hydroxyl-covered hexagonal La2O3(0001) bearing 10.0 OH groups per square nanometer, Al atom (in AlCl2; bonded to 2 Cl, and to 2 O of the surface) of the adsorbed product of the step O-H* + AlCl3 → O-AlCl2* + HCl, adsorbate coverage of 0.83 per nm² / r2SCAN on r2SCAN+rVV10 geometries (remark: one of several forms of this termination; the surface is metastable, as it has a lower form; the product may have lower forms; a little less sure, as it converged slowly) / net Bader charge of the core-ionized aluminum atom, core-hole charge included: 2.73 e / Bader electrons gained by the adsorbate upon core-hole creation (overestimates the charge transfer): 0.32
TaN(001)/amorphous Al2O3/TaN(001), Al atom (bonded to 4 O at 1.78 to 1.90 Å and 1 N at 1.95 Å; 2.4 Å into the amorphous Al2O3 from the electrode's outer plane) in a stack / r2SCAN (remark: one small model of the interface; the stack has a lower, rebuilt form) / q_Bader(Al) in the ground state: 2.57 e / increase in electron population on the core-hole atom from states within about 1 eV of the Fermi energy: 0.04
(0001)-oriented AlN with three-quarters of a monolayer of fluorine atoms, referenced to the topmost aluminum layer, surface Al atom (bonded to 3 N; 2.0 Å below the adsorbate-free surface's top heavy atom) beside reacted ZnEt2 (split into C2H5Zn (on F) and C2H5 (on Al)), adsorbate coverage of 1.00 per nm² / r2SCAN on r2SCAN+rVV10 geometries (remark: the slab has an unscreened polarization field; other products may be lower) / ground-state q_Bader(Al): 2.38 e
Ni2Si [Pnma], added Al atom, having replaced one Si by kick-out, that Si pushed off its site / r2SCAN / Bader charge on Al: 2.10 e / local magnetic moment on Al: 0 μB / trace of the relaxation volume tensor: 19.9 Å³ / shortest aluminum-nickel distance: 2.34 Å / shortest aluminum-silicon distance: 2.61 Å
monoclinic HfO2(010) between Mo(110) electrodes with 5.6 more O per nm², added Al atom (bonded to 5 O at 1.79 to 2.06 Å; 3.3 Å into the monoclinic HfO2(010) from the electrode's outer plane) at Al on Hf's site (3.3 Å into the monoclinic HfO2(010) from the electrode's outer plane) in a stack / r2SCAN (remark: one small model of the interface; atoms move off their sites) / q_Bader(Al) in the ground state: 2.58 e / increase in electron population on the core-hole atom from states within about 1 eV of the Fermi energy: 0.05
uncovered (111) face of aluminum, surface Al atom (bonded to 7 Al, and to C of the adsorbate; 0.3 Å above the adsorbate-free surface's top heavy atom) beside the adsorbed product of the step CoCp2 → Co(C5H5)* + C5H5*, adsorbate coverage of 0.91 per nm² / r2SCAN on r2SCAN+rVV10 geometries (remark: the product may have lower forms) / ground-state q_Bader(Al): 0.56 e / net Bader charge of the core-ionized aluminum atom, core-hole charge included: -0.73 e
(OH + H)/Ge(100)-(2×1) (one pair per dimer, all OH on one side of the row), Al atom (in AlCl2; bonded to 2 Cl, and to 2 O of the surface) of the adsorbed product of the step O-H* + AlCl3 → O-AlCl2* + HCl, adsorbate coverage of 0.78 per nm² / r2SCAN on r2SCAN+rVV10 geometries (remark: the product may have lower forms) / ground-state q_Bader(Al): 2.44 e / net Bader charge of the core-ionized aluminum atom, core-hole charge included: 2.76 e / Bader electrons gained by the adsorbate upon core-hole creation (overestimates the charge transfer): 0.30
HfZrO4 [Pc], Al-La pair (Al_Hf–La_Zr), polar orthorhombic phase, Hf and Zr in alternate (001) planes, charge -2, atom: Al with 5 O at 1.82 to 2.01 Å, part of the defect / r2SCAN / Al Bader charge q (ground state): 2.50 e
bare (0001) surface of α-Al2O3, surface Al atom (bonded to 3 O, and to F of the adsorbate; 0.3 Å above the adsorbate-free surface's top heavy atom; Al-O 1.68 to 1.78 Å, Al-adsorbate F 1.89 Å) beside intact adsorbed SF4, adsorbate coverage of 0.73 per nm² / r2SCAN on r2SCAN+rVV10 geometries (remark: partly dissociated, with a bond stretched by over 18%; at best metastable, as a reacted form is lower) / ground-state q_Bader(Al): 2.48 e / net Bader charge of the core-ionized aluminum atom, core-hole charge included: 2.96 e
wurtzite ZnO(10-10) hydroxylated to 3.0 terminal and 3.0 bridging OH plus 3.0 adsorbed H2O per nm², Al atom (in C2H6Al; bonded to 2 C, and to 2 O of the surface) of the adsorbed product of the step O-H* + AlMe3 → O-AlMe2* + CH4, adsorbate coverage of 0.75 per nm² / r2SCAN on r2SCAN+rVV10 geometries (remark: the product may have lower forms) / ground-state q_Bader(Al): 2.37 e / net Bader charge of the core-ionized aluminum atom, core-hole charge included: 2.59 e / Bader electrons gained by the adsorbate upon core-hole creation (overestimates the charge transfer): 0.24
Al atom dissolved interstitially in amorphous GeSe2, charge q = +1, average of all cells / r2SCAN (remark: a learned potential made the glass; the guest binds to a flaw of the glass in some cells) / Bader charge of Al in the initial-state minimum before the hop: 2.23 e / total spin moment at the initial state (IS) of the hop: 0.0 μB / d_NN(Al) in the initial state of migration: 2.36 Å / host strain energy at the start of the migration path: 2.51 eV
hydroxylated anatase TiO2(001) surface (4.7 terminal OH/nm²), Al atom (bonded to 3 C, and to O of the surface) of intact adsorbed AlMe3, adsorbate coverage of 0.78 per nm² / r2SCAN on r2SCAN+rVV10 geometries (remark: the real surface's full reconstruction is left out; at best metastable, as a reacted form is lower) / ground-state q_Bader(Al): 2.33 e / net Bader charge of the core-ionized aluminum atom, core-hole charge included: 2.44 e / Bader electrons gained by the adsorbate upon core-hole creation (overestimates the charge transfer): 0.15
amorphous Ta2O5 with 4.7 OH groups/nm², Al atom (in AlCl2; bonded to 2 Cl, and to 3 O of the surface) of the adsorbed product of the step O-H* + AlCl3 → O-AlCl2* + HCl, adsorbate coverage of 0.79 per nm² / r2SCAN on r2SCAN+rVV10 geometries (remark: one small patch, and a learned potential made the glass; the surface is metastable, as it has a lower form; the product may have lower forms) / ground-state q_Bader(Al): 2.47 e / net Bader charge of the core-ionized aluminum atom, core-hole charge included: 2.79 e / Bader electrons gained by the adsorbate upon core-hole creation (overestimates the charge transfer): 0.31
hydroxylated monoclinic ZrO2(-111), with 4.5 bridging OH per nm², Al atom (bonded to 3 C, and to O of the surface) of intact adsorbed AlEt3, coverage 0.75 per nm² / r2SCAN on r2SCAN+rVV10 geometries (remark: a bond of the surface opens) / ground-state q_Bader(Al): 2.32 e / net Bader charge of the core-ionized aluminum atom, core-hole charge included: 2.41 e / Bader electrons gained by the adsorbate upon core-hole creation (overestimates the charge transfer): 0.20
cubic Y2O3 [Ia-3], Al-F pair (Al_Y–F_O), charge +1, on the Y site with 6 O at 2.25 to 2.33 Å, atom: Al with 4 O at 1.82 to 1.88 Å, part of the defect / r2SCAN / Al Bader charge q (ground state): 2.48 e